Computed values

Task: estimate the GGA-PBEsol result for HfTiIr4Ga2 (Cmmm).
Answer: volume 14.8 Å³/atom

Q: What does PBEsol+DMFT give for Al-site Ni (Ni_Al) (11-fold site) in Cu2Al3 (P-3m1, No. 164) (on 1 of 18 sublattice sites)?
A: The largest lasting moment of a d shell in the paramagnet is 0.023 μB and the largest instantaneous moment of a d shell is 0.940 μB.